Q: What does PBEsol + Kubo-Greenwood give for randomly distributed O interstitials in CoSi in P2₁3 (c = 3.1/100 per lattice site, FM starting guess, static ions, averaged over current directions, 1/ρ = 1/ρ_↑ + 1/ρ_↓) (remark: not checked against measurements; spin mixing could raise it; unreliable and perhaps mostly an artifact, as the method gives even the perfect crystal a sizable resistivity; the host has few or slow carriers, so it may be off severalfold)?
A: The residual resistivity ρ0 is 513 μΩ·cm and the specific residual resistivity of the defects ρ0/c is 160 μΩ cm per % of sites.

Q: What does hybrid DFT (HSE06) give for a pair made of a C dopant on an O site and a La dopant on a Hf site in monoclinic HfO₂ in P2₁/c (charge -2, spin 1/2, on the O site with 4 Hf at a mean 2.20 Å, about C1 symmetry, nucleus: Hf with 6 O at 2.09 to 2.26 Å and 1 C at 2.20 Å, 2.2 Å from the atom with the most spin)?
A: The net spin within the atom's Voronoi cell is 0.013 electrons and the d-orbital spin population in the atom's PAW sphere is 0.009 electrons.

Task: estimate the rev-vdW-DF2 result for the Ru(acac)2(CO)₂* → Ru(acac)2(CO)* + CO* step on ruthenium (0001) bearing 15.7 adsorbed Zn atoms per nm² (1.59 nm² cell, acac: acetylacetonate) (remark: this method missed its lab check on clean surfaces' barriers; it binds differently on the clean surface).
Answer: transition-state energy relative to that on the clean surface, both referenced to the gas phase 4.03 eV

Task: estimate the r2SCAN+rVV10 result for the etch step (*N)2SiF2 + Cl(g) → (*N)SiClF2 + *N• (Cl• breaking the Si-N back bond, from the Si side; once the site has reacted with 1 HF; the site also has a dative bond to *NH2) on β-Si3N4(0001) with 6.0 F and 6.0 NH per nm² (1.50 nm² cell) (remark: the saddle covers only a later part of the step; the saddle may be that of another motion).
Answer: r(Si-Cl) at the TS, bond formed 2.08 Å, Si-N separation at the saddle point (bond broken in the reaction) 2.84 Å and minimum possible magnitude of the TS imaginary frequency 31 1/cm

Q: What does hybrid DFT (HSE06) give for a pair made of a Ge dopant on an Y site and the O vacancy in C-type Y₂O₃ (charge -2, spin 1/2, on the Y site with 6 O at a mean 2.28 Å, about C1 symmetry, nucleus: O with 4 Y at 2.27 to 2.36 Å, 3.7 Å from the atom with the most spin)?
A: The isotropic hyperfine interaction with the oxygen-17 nucleus is -8.15 MHz, the ¹⁷O anisotropic hfi parameter (A∥ − a)/2 is -2.65 MHz, the ¹⁷O CQ is 0.77 MHz, the asymmetry parameter η is 0.88, the net spin within the atom's Voronoi cell is 0.034 electrons and the s-projected spin magnetization within the atom's PAW sphere is 0.001 electrons.

Q: What does r2SCAN+rVV10 give for the band of the O-H stretch of hydrogen-bonded OH bonded to Al and Hf (one mode per cell) at the reacting site after the step O-H* + Hf(NMe2)4 → O-Hf(NMe2)3* + HNMe2 on AlN(10-10), with one OH on each top Al and one H on each top N (0.9 nm² cell) (remark: noisy force constants; the product may have lower forms; rough for a hydrogen-bonded group)?
A: The ν_anh (Morse estimate) is 3309 1/cm.

Q: What does HSE06 on r2SCAN geometries give for a Ga atom (neighbours O at 1.83, 1.97, 1.99, 2.00, 2.08 and 2.26 Å; nearest metal Ga at 2.83 Å; 2.69 Å from the defect) at interstitial H (charge +1; as a hydroxyl; nearest metals Ga at 2.4 Å, Ga at 2.6 Å, Ga at 2.7 Å, In at 2.8 Å and In at 2.9 Å) in amorphous ternary oxide containing indium and gallium in a mole ratio of 1 to 5 (remark: such values missed their lab check; a learned potential made the glass)?
A: The C_Q (e²qQ/h) of ⁷¹Ga is 27.9 MHz and the electric field gradient asymmetry parameter is 0.76.

Task: estimate the r2SCAN+rVV10 result for trisilylamine adsorbed on GaN(0001), with OH on three in four of the top Ga atoms and H2O on the rest (0.95 intact molecules per nm²) (remark: the slab has an unscreened polarization field; the surface is metastable, as it has a lower form).
Answer: energy cost of deforming the surface to its adsorbed geometry 0.01 eV, molecular deformation energy on adsorption 0.05 eV, interaction energy of the deformed adsorbate and surface -0.55 eV and change in nonlocal dispersion energy on adsorption -0.34 eV

Q: What does HSE06-D3(BJ)//r2SCAN+rVV10 give for the etch step (*Si)3CH + CF3(g) → (*Si)3C• + CHF3(g) (CF3• taking H) on 4H-SiC(0001̄) slab whose top-layer C atoms are each capped with a single H (A_cell = 0.98 nm²) (remark: on the hexagonally stacked one of this polytype's two terraces)?
A: The vacuum-referenced energy of the slab's lowest unoccupied state after reaction and desorption of any volatile product is -2.71 eV.

Task: estimate the rev-vdW-DF2 result for the band of the symmetric N-C stretch of CH3 bonded to N (3 modes per cell) at the reacting site after the step Zn-O-H* + Hf(NMe2)4 → Zn-O-Hf(NMe2)3* + HNMe2 (earlier: ZnMe2 binds at O-H and loses Me as CH4, then H2O replaces the grafted group's Me with OH, releasing CH4) on (101) surface of α-cristobalite SiO₂ with 4.9 Q³ silanols/nm² (1.6 nm² per periodic cell) (remark: such values missed their lab check in r2SCAN+rVV10; the product may have lower forms).
Answer: intensity-weighted mean harmonic frequency 937 1/cm

Task: estimate the hybrid DFT (HSE06) result for a Br dopant on a F site in α-AlF₃ in R3̄c (remark: a charge may not be stable; the carriers may be the host's own; the host's gap may be too narrow).
Answer: (3+/2+) triple donor level above the valence band 0.20 eV and (3+/2+) triple donor level below the conduction band 10.34 eV

Task: estimate the ωB97M-V/C-PCM//B3LYP-D4 result for wet-etch cleavage of the Si-C bond of SiF₃-CH₂NH₂ by OH⁻ in water (cluster stand-in for an as-deposited or plasma-exposed low-k film) (with 3 extra explicit water molecules and 1 M etchant, via an associative route) (remark: this method missed its lab check).
Answer: Gibbs free energy of the reactant complex relative to the separated reactants at 25 °C 37.1 kJ/mol, Gibbs free energy of the first transition state (Si-O bond formation and H transfer) relative to the separated reactants at 25 °C 44.0 kJ/mol, G(first intermediate, adduct) − G(separated reactants) at 25 °C -72.2 kJ/mol, ΔG(TS2, Si–O formation + H transfer) vs. separated reactants at 25 °C -21.1 kJ/mol, ΔG(separated reactants → adduct Int2) at 25 °C -58.5 kJ/mol and third-transition-state Gibbs energy measured from the separated reactants, for breaking of the Si-C bond and transfer of H, 25 °C 42.3 kJ/mol

Q: What does LAK on r2SCAN geometries give for an O atom (bonded to 1 In and 2 Ga; 2.62 Å from the defect) at an O vacancy holding one H (charge -1; as H on metal; the missing O was bonded to 2 In and 2 Ga; nearest metals Ga at 1.7 Å, Ga at 1.9 Å, In at 2.9 Å, In at 3.4 Å and In at 3.4 Å) in amorphous In-Ga-Zn-O (In:Ga:Zn = 3:2:1) (remark: such values missed their lab check; a learned potential made the glass; it may ionize in a larger cell; metals trap two of the electrons, and in HSE06 such forms are almost never as stable as charge +1; includes a lasting rearrangement of the glass)?
A: The ¹⁷O NMR quadrupolar coupling parameter C_Q is 5.48 MHz.

Task: estimate the DD-r2SCAN result for an Al dopant on a Sn site in tetragonal rutile SnO₂ (net magnetization 2 μB (q = +1), 1 μB (q = 0)) (remark: from an extrapolated curve; such values missed their lab check).
Answer: reorganization energy in charge state +1, from the optimized geometry of charge state 0 1.29 eV and Huang–Rhys factor for lattice relaxation after the charge-state change 0 → +1, evaluated in charge state +1 39

Q: What does HSE06 on r2SCAN geometries give for an O atom (bonded to 2 Ga and 1 Zn; 3.10 Å from the defect) at an O vacancy with one H 3.9 Å away (charge -1; as H on metal; the missing O was bonded to 4 Zn; the metals nearest to the vacant site are Zn at 1.6 Å, Zn at 1.8 Å, Zn at 1.9 Å, Zn at 2.1 Å and Zn at 2.9 Å) in amorphous ternary oxide containing gallium and zinc in a mole ratio of 1 to 2 (remark: such values missed their lab check; a learned potential made the glass; it may ionize in a larger cell; metals trap two of the electrons, and in HSE06 such forms are almost never as stable as charge +1)?
A: The ¹⁷O NMR quadrupolar coupling parameter C_Q is 4.44 MHz.

Task: estimate the rev-vdW-DF2 result for the reaction Mo(CH2CHCH2)Cp(CO)2* → Mo(cyclo[CCHCHCHCH])(CH2CHCH2)(CO)2* + H* on Mo(321) precovered with 10.8 O per nm² (slab cell with a surface area of 1.67 nm²) (remark: the barrier may be far too high, as the path may not begin at the reactant's lowest pose).
Answer: stretched C-H bond length in the TS geometry (bond breaking) 1.47 Å, magnitude of the TS imaginary frequency with the slab atoms held fixed 974 1/cm, net atomic Bader charges summed over the adsorbate in the transition state -1.64 e and zero-point energy contribution to the forward activation barrier -0.23 eV

Q: What does hybrid DFT (HSE06) give for a pair made of a substitutional Bi atom and N in an interstitial position in diamond cubic Si (lowest-energy structure taken separately for each charge)?
A: The (+2/+1) charge transition level above the VBM at -1.5% hydrostatic volume change is 0.164 eV, the (+2/+1) charge transition level above the VBM at +1.5% hydrostatic volume change is 0.171 eV, the defect level (+2/+1) above Ev with -2% biaxial strain in the (001) plane, in the energetically preferred orientation is 0.079 eV, the defect level (+2/+1) above Ev with +2% biaxial strain in the (001) plane, in the energetically preferred orientation is 0.033 eV, the CTL (+2/+1) from the valence band edge at -1% strain, [110] uniaxial loading, most favourable orientation is 0.124 eV and the CTL (+2/+1) from the valence band edge at +1% strain, [110] uniaxial loading, most favourable orientation is 0.138 eV.

Task: estimate the RPBE result for a single P adatom on clean ZrN(100) (remark: not checked against measurements; the program warned about an electronic state).
Answer: adatom adsorption energy, E_ads = E(slab+atom) − E(slab) − E(atom) -3.855 eV

Q: What does DFT (PBEsol) give for the band of the antisymmetric deformation of CH3 bonded to Si (4 modes per cell) at the reacting site after the step O-H* + O-SiMe2(NMe2)* → (O)2SiMe2* + HNMe2 (earlier: SiMe2(NMe2)2 binds at O-H and loses NMe2 as HNMe2) on hydroxyl-terminated α-Al₂O₃(0001) (15.3 μ-OH/nm²) (1.4 nm² per periodic cell) (remark: such values missed their lab check in r2SCAN+rVV10; the product may have lower forms)?
A: The intensity-weighted mean harmonic frequency is 1372 1/cm.

Q: What does r2SCAN+rVV10 give for an isolated N₂ molecule on free-standing monolayer 1H-WS₂ with two missing S atoms, one from each face and as near each other as the lattice allows (activated complex for permeation) (remark: the top is a crossing of two spin states, not a saddle; the spin crossing may be too high; the gas bonds to the opening on its way, and may stay there; the molecule splits and forms again on the way; the molecule can also react with the sheet)?
A: The mean outward in-plane relaxation of the nearest atoms around the opening, away from the guest is 0.08 Å, the maximum atomic displacement in the sheet is 0.14 Å, the ΔE_def of the membrane is 0.34 eV and the net magnetic moment is 0.00 μ_B.

Task: estimate the DD-RSH-CAM result for a Zr dopant on a Ga site in Ga₇AlAs₈ in F4̄3m (ordered alloy, 24g, As×4 at 2.46 Å on average).
Answer: distance between Zr and its nearest neighbor As in the +1 charge state 2.58 Å and Δr(Zr) from the lattice site, q = +1 0.12 Å

Task: estimate the DFT (r2SCAN) result for diffusion of the pair of substitutional Cl and a vacancy on Ni sites along the Σ9 (221)[1-10] symmetric tilt grain boundary in CsCl-type NiAl (remark: not checked against measurements; the defect's lowest form includes an antisite, and might come apart; a path might leave an antisite behind; a lower path may exist).
Answer: diffusion barrier along [11̄0] 2.58 eV, diffusion barrier along [114̄] 2.97 eV, lowest-direction migration energy relative to bulk -0.45 eV and migration barrier in the easiest direction minus the bulk's, plus the segregation energy -2.04 eV

Q: What does hybrid DFT (HSE06) give for a Ce dopant on a Ga site in corundum-type Ga₂O₃ (remark: less sure for a partly filled d or f shell; the host's gap may be too narrow; not checked against measurements)?
A: The (+/0) donor level above the valence band is 3.44 eV and the (+/0) donor level below the conduction band is 1.19 eV.

Task: estimate the r2SCAN+rVV10 on rescaled r2SCAN geometries result for N in an interstitial position in Ti₅Si₃ in P6₃/mcm (in equilibrium with N₂ at 1 bar, compound phases excluded) (remark: not checked against measurements; beyond the dilute limit, so only a formal value).
Answer: base-10 logarithm of the solid solubility of nitrogen at 100 °C in atoms per matrix atom 49.8, base-10 logarithm of the solid solubility of nitrogen at 400 °C in atoms per matrix atom 25.3 and base-10 logarithm of the solid solubility of nitrogen at 800 °C in atoms per matrix atom 14.0

Task: estimate the HISS result for an indium–oxygen divacancy in c-In₂O₃ (In site surrounded by 6 O atoms averaging 2.19 Å away, m_tot(q = +2) = 1 μB, m_tot(q = +1) = 0 μB) (remark: one charge is never the lowest (negative U); the host also self-traps holes; such barriers missed their lab check, and real ones can be far lower).
Answer: classical h⁺ capture barrier (CCD curve crossing, q_initial = +1) 0.05 eV and Marcus barrier for hole capture in charge state +1 0.04 eV

Q: What does ωB97M-V/C-PCM//B3LYP-D4 give for the aqueous cleavage of the Si-H bond of SiH2(CH3)-H (a cluster model of hydrogen-rich SiC or SiCO) by F⁻ (with 3 extra explicit water molecules and 1 M etchant, via an associative route) (remark: this method missed its lab check; the change with temperature is unreliable)?
A: The log10 of the per-bond transition state theory rate in s⁻¹ at 80 °C in 1 M etchant is -4.2.

Q: What does DFT (PBEsol) give for W on Ti's site at the prismatic ⟨a⟩ edge dislocation in Ti in P63/mmc (Burgers vector 1/3⟨11-20⟩, line along [0001], glide plane (1-100), one defect per 9.2 Å of line)?
A: The W nearest-neighbour distance in bulk is 2.82 Å and the Löwdin charge of W in the bulk is -0.20 e.

Task: estimate the LAK on r2SCAN geometries result for a Zn atom (bonded to 4 O at 1.91 to 2.02 Å) in amorphous ternary oxide containing gallium and zinc in a mole ratio of 1 to 5 (quenched sample no. 3, free of defects) (remark: such values missed their lab check; a learned potential made the glass).
Answer: ⁶⁷Zn NQCC (C_Q) 13.5 MHz

Task: estimate the r2SCAN+rVV10 result for Ru(acac)3 adsorbed on Si0.5Ge0.5(100)-(2×1), with one H on each dimer atom (0.41 intact molecules per nm²) (remark: one random arrangement of the alloy).
Answer: shortest nonbonded O···H distance between adsorbate O and surface H 2.49 Å, largest-magnitude change in Ru-O bond length on adsorption (signed) 0.029 Å, largest C-C bond length change upon adsorption -0.015 Å and largest-magnitude change in C-O bond length on adsorption (signed) -0.014 Å

Q: What does rev-vdW-DF2 give for the bond-breaking step Al(CH₃)₂ClI* → Al(CH₃)ClI* + CH₃* on the Al/Cu-terminated (101) slab of θ-CuAl₂ (remark: this method puts whole depositions too far uphill)?
A: The reaction energy for separately adsorbed reactants and products is -0.36 eV.

Task: estimate the r2SCAN+rVV10 result for the reaction Mg-O + HCl → Mg-Cl + H-O of one molecule with one Mg-O bond in MgSiO₃ with an amorphous structure (for one 3.71 Å bond chosen for a low-energy transition state, attacked Mg bonded to 5 O, leaving O bonded to 2 Si and 1 Mg at 66°, 116° and 143° to that bond) (remark: this method missed its lab check on reaction energies; a learned potential made the glass; other bonds change too; the search is unsure in glasses with a metal; the molecule falls apart with no barrier; the attacked bond doesn't fully break; counted from a lower form of the glass).
Answer: ΔG_rxn (25 °C, each gas at 1 bar) -0.31 eV, ΔG_rxn (400 °C, each gas at 1 bar) 0.29 eV and ΔG_rxn (900 °C, each gas at 1 bar) 1.06 eV

Task: estimate the DFT (r2SCAN) result for an O atom (bonded to 1 In and 3 Zn; 2.66 Å from the defect) at an O vacancy with one H 3.9 Å away (charge -1; as H on metal; the missing O was bonded to 1 In and 3 Zn; the metals nearest to the vacant site are Zn at 1.5 Å, Zn at 1.7 Å, Zn at 1.8 Å, Zn at 2.6 Å and Zn at 2.9 Å) in amorphous ternary oxide containing indium and zinc in a mole ratio of 1 to 3 (remark: not checked against measurements; a learned potential made the glass; metals trap two of the electrons, and in HSE06 such forms are almost never as stable as charge +1; without the cell's charged background, about 0.2 eV higher per unit of positive charge; with the core hole its sign may differ).
Answer: O 1s BE shift (initial state only) vs. mean O BE of the defect-free film 0.01 eV and initial-state O 1s core-level binding energy shift relative to the same atom in the defect-free structure -0.22 eV